* ordered Ge0.5Si0.5N [R3m, #160], ε_biax = -2% in the (0001) plane: PBE+D3(BJ) E_strained − E_unstrained 14.97 meV per atom, average of the two in-plane principal stresses (tension taken as positive) -9.319 GPa
* ReMn2Cu3Al6 [C2/m], +3% uniaxial strain along [001]: PET-OMat-S (machine-learned potential) E_strained − E_unstrained 3.421 meV per atom, axial stress under uniaxial loading (tensile positive) 2.758 GPa
* FeCr2O4 [Fd-3m], +1% biaxial strain in the (001) plane: MACE-MPA-0 (machine-learned potential) E_strained − E_unstrained 1.304 meV per atom, average of the two in-plane principal stresses (tension taken as positive) 1.897 GPa
* Ta3Al5 [Pmmm, #47], shear strain of +1.5% between the [010] and [001] directions: PET-MAD-S 1.6 (machine-learned potential) E_strained − E_unstrained 1.112 meV per atom, σ_shear 1.373 GPa
* rutile TiO2 [P42/mnm], +2% uniaxial strain along [100]: GFN1-xTB (tight binding) E_strained − E_unstrained 1.591 meV per atom, axial stress under uniaxial loading (tensile positive) 2.784 GPa
* WSiC2 [P3m1, #156], ε_biax = -2.4% in the (10-10) plane: PET-MAD-S 1.6 (machine-learned potential) E_strained − E_unstrained 18.59 meV per atom, average of the two in-plane principal stresses (tension taken as positive) -11.08 GPa
* MgZnO2 [Cm], +2.4% uniaxial strain along [010], other dimensions held: rigid-ion Morse (force field) E_strained − E_unstrained 4.222 meV per atom, axial stress under uniaxial loading (tensile positive) 4.667 GPa
* NiCu9 [P-6m2, #187], uniaxially strained by -1% along [11-20]: MACE-MPA-0 (machine-learned potential) E_strained − E_unstrained 0.531 meV per atom, axial stress under uniaxial loading (tensile positive) -1.465 GPa
* ordered Hf0.75Zr0.25O2 [P1, #1], shear strain of +3% between the [010] and [001] directions: SevenNet-l3i5 (machine-learned potential) E_strained − E_unstrained 2.823 meV per atom, σ_shear 2.540 GPa
* ordered Sc0.5In0.5N [C2/m, #12], uniaxially strained by +1.2% along [001]: PET-MAD-S 1.6 (machine-learned potential) E_strained − E_unstrained 1.510 meV per atom, axial stress under uniaxial loading (tensile positive) 3.359 GPa
* LaIr3Si2 [P6/mmm, #191], ε_biax = -1% in the (0001) plane: r2SCAN E_strained − E_unstrained 4.237 meV per atom, average of the two in-plane principal stresses (tension taken as positive) -3.972 GPa
* ordered Hg0.5Zn0.5Te [R3m, #160], ε_biax = +2.4% in the (11-20) plane: Stillinger-Weber (force field) E_strained − E_unstrained 8.001 meV per atom, average of the two in-plane principal stresses (tension taken as positive) 1.703 GPa
* Ga3AlPSb3 [Cm], +3.6% shear strain between [100] and [010]: PET-OMat-S (machine-learned potential) E_strained − E_unstrained 2.681 meV per atom, σ_shear 0.874 GPa
* C (carbon), nanosheet, uniaxially strained in-plane by +1%, normal to a shortest lattice vector: PET-OMAD-S (machine-learned potential) E_strained − E_unstrained 2.691 meV per atom, uniaxial stress as force per unit width (positive for tension) 3.276 N/m
* SnSSe [P63mc, #186], +1.5% (0001) biaxial strain, out-of-plane dimension fixed: PBE+D3 E_strained − E_unstrained 4.651 meV per atom, average of the two in-plane principal stresses (tension taken as positive) 1.901 GPa
* alpha-cristobalite GeO2 [P41212], -0.5% uniaxial strain along [110]: SevenNet-0 (machine-learned potential) E_strained − E_unstrained 0.037 meV per atom, axial stress under uniaxial loading (tensile positive) -0.150 GPa
* ordered Si0.5Ge0.5 [R-3m, #166], ε_biax = -0.5% in the (0001) plane: PET-MAD-S 1.6 (machine-learned potential) E_strained − E_unstrained 0.600 meV per atom, average of the two in-plane principal stresses (tension taken as positive) -0.906 GPa
* ordered Sn0.2Si0.8C [I-4m2, #119], shear strain of +3.6% between the [100] and [001] directions: MACE-MPA-0 (machine-learned potential) E_strained − E_unstrained 7.419 meV per atom, σ_shear 5.735 GPa
* ordered Sn0.5Ge0.5Sb2Te4, nanosheet, uniaxially strained in-plane by -0.8%, normal to a shortest lattice vector: PET-OMat-S (machine-learned potential) E_strained − E_unstrained 0.228 meV per atom, uniaxial stress as force per unit width (positive for tension) -0.381 N/m
* ordered Cd0.2Zn0.8O [Cm, #8], ε_biax = +0.8% in the (001) plane: PBEsol E_strained − E_unstrained 0.536 meV per atom, average of the two in-plane principal stresses (tension taken as positive) 0.921 GPa
* PtNiAl2 [P21, #4], ε_biax = -0.8% in the (010) plane: SCAN E_strained − E_unstrained 1.952 meV per atom, average of the two in-plane principal stresses (tension taken as positive) -3.001 GPa
* Mg3ZnO4 [Pm-3m], -1.5% uniaxial strain along [111]: PET-OMat-S (machine-learned potential) E_strained − E_unstrained 2.023 meV per atom, axial stress under uniaxial loading (tensile positive) -4.419 GPa
* ordered In0.75Ga0.25N [P3m1, #156], +1.5% (0001) biaxial strain, out-of-plane dimension fixed: PET-OMat-S (machine-learned potential) E_strained − E_unstrained 6.100 meV per atom, average of the two in-plane principal stresses (tension taken as positive) 4.225 GPa
* MoRe2O9 [P4/mmm], +1% biaxial strain in the (100) plane: MACE-MPA-0 (machine-learned potential) E_strained − E_unstrained 4.743 meV per atom, average of the two in-plane principal stresses (tension taken as positive) 5.330 GPa